{"formula": "hexagonal strontium hydride chloride", "sg": "P6₃/mmc", "xc": "PBEsol", "remark": "doubtful", "hole effective mass (harmonic mean over directions) [mₑ]": 0.732}
{"formula": "HfGeSi4N8", "sg": "R3m", "case": "-2% biaxial strain in the (10-10) plane", "xc": "r2SCAN", "hole effective mass (harmonic mean over directions) [mₑ]": 0.701}
{"formula": "Pb3TiZr2O9", "sg": "Cmmm", "xc": "PBEsol", "remark": "doubtful", "hole effective mass (harmonic mean over directions) [mₑ]": 0.484}
{"formula": "cubic BiKO₆SrTi", "sg": "F-43m", "xc": "vdW-DF", "remark": "doubtful", "hole effective mass (harmonic mean over directions) [mₑ]": 1.358}